* amorphous Sn6Sb39Te29Se26 (at.%): r2SCAN+rVV10 (remark: a learned potential made the glass) density (d) 5.701 g/cc, Young's modulus 22.9 GPa, average number of nearest neighbors per atom 2.75, average bond distance 2.817 Å, formation energy per atom (E_form) -0.0977 eV per atom
* amorphous (ZrO2)0.407(HfO2)0.395(Y2O3)0.198: r2SCAN with HSE06's shift (remark: a learned potential made the glass) computed optical band gap (Tauc) 5.35 eV, n(633 nm) 2.077
* amorphous (HfO2)0.74(SiO2)0.18(MgO)0.08: DFT-r2SCAN (remark: a learned potential made the glass) ε_s 16.3
* amorphous Ga17Se52S31 (at.%): r2SCAN+rVV10 (remark: a learned potential made the glass) density (d) 3.762 g/cc, Young's modulus 17.6 GPa, average number of nearest neighbors per atom 2.46, average bond distance 2.316 Å, formation energy per atom (E_form) -0.192 eV per atom
* amorphous (TiO2)0.561(Ta2O5)0.252(Sc2O3)0.187: DFT-r2SCAN (remark: a learned potential made the glass) ε_s 22.6
* amorphous (ZrO2)0.81(SrO)0.19: r2SCAN+rVV10 (remark: a learned potential made the glass) density (d) 5.190 g/cc, Young's modulus 110 GPa, ⟨CN_cation⟩ 6.49, average bond distance 2.232 Å, formation energy per atom (E_form) -3.61 eV per atom
* amorphous Al2O3–Sc2O3 (83 mol% Al2O3, 17 mol% Sc2O3): DFT-r2SCAN (remark: a learned potential made the glass) ε_s 9.74
* amorphous Ta66Zr20Lu14 oxide: r2SCAN with HSE06's shift (remark: a learned potential made the glass) computed optical band gap (Tauc) 4.73 eV, n(633 nm) 2.110
* amorphous (HfO2)0.528(Al2O3)0.138(La2O3)0.119(ZrO2)0.214: r2SCAN+rVV10 (remark: a learned potential made the glass) density (d) 7.072 g/cc, Young's modulus 136 GPa, ⟨CN_cation⟩ 6.21, average bond distance 2.158 Å, formation energy per atom (E_form) -3.63 eV per atom
* amorphous Si36Sb10Se40S14 (at.%): r2SCAN with HSE06's shift (remark: a learned potential made the glass; this method failed a lab check: Tauc gap, between like materials) computed optical band gap (Tauc) 1.88 eV
* amorphous SnO2–ZnO (72 mol% SnO2, 28 mol% ZnO): r2SCAN+rVV10 (remark: a learned potential made the glass) density (d) 6.425 g/cc, Young's modulus 115 GPa, ⟨CN_cation⟩ 5.53, average bond distance 2.054 Å, formation energy per atom (E_form) -1.71 eV per atom
* amorphous As48Ga8In7Se37: r2SCAN with HSE06's shift (remark: a learned potential made the glass; this method failed a lab check: Tauc gap, between like materials) computed optical band gap (Tauc) 1.20 eV
* amorphous (ZnO)0.41(GeO2)0.3(SnO2)0.29: r2SCAN with HSE06's shift (remark: a learned potential made the glass) n(633 nm) 1.956
* amorphous Zr78Nb22 (at.%): DFT-r2SCAN (remark: a learned potential made the glass) density (d) 6.847 g/cc, average number of nearest neighbors per atom 12.4, average bond distance 3.165 Å, formation energy per atom (E_form) 0.150 eV per atom
* amorphous Si60Mg35B5 oxide: DFT-r2SCAN (remark: a learned potential made the glass) ε_s 5.63
* amorphous Si40Te8Se52 (at.%): r2SCAN with HSE06's shift (remark: a learned potential made the glass; this method failed a lab check: Tauc gap, between like materials) computed optical band gap (Tauc) 2.24 eV
* amorphous Si0.7B0.3O0.87N0.65: r2SCAN with HSE06's shift (remark: a learned potential made the glass) computed optical band gap (Tauc) 5.12 eV, n(633 nm) 1.699
* amorphous Fe72Nb16P12 (at.%): DFT-r2SCAN (remark: a learned potential made the glass) density (d) 7.600 g/cc, average number of nearest neighbors per atom 12.4, average bond distance 2.641 Å, formation energy per atom (E_form) -0.0561 eV per atom
* amorphous (Ta2O5)0.55(ZrO2)0.357(SiO2)0.093: r2SCAN with HSE06's shift (remark: a learned potential made the glass) computed optical band gap (Tauc) 4.70 eV, n(633 nm) 2.094
* amorphous Hf0.92Al0.08O1.26N0.47: r2SCAN+rVV10 (remark: a learned potential made the glass) density (d) 9.500 g/cc, Young's modulus 149 GPa, ⟨CN_cation⟩ 6.01, average bond distance 2.107 Å, formation energy per atom (E_form) -3.10 eV per atom
* amorphous Ge36Sb15Se44S5: DFT-r2SCAN (remark: a learned potential made the glass) ε_s 21.3
* amorphous Sb50Te50: r2SCAN with HSE06's shift (remark: a learned potential made the glass) n(1550 nm) 5.247
* amorphous C44H36Si20 at 1.624 g/cm³: r2SCAN+rVV10 (remark: a learned potential made the glass) Young's modulus 67.2 GPa, average bond distance 1.802 Å, formation energy per atom (E_form) 0.124 eV per atom, hydrostatic stress (compression positive) -0.74 GPa
* amorphous Si0.63Al0.28B0.09O0.96N0.57: r2SCAN with HSE06's shift (remark: a learned potential made the glass) computed optical band gap (Tauc) 5.45 eV, n(633 nm) 1.721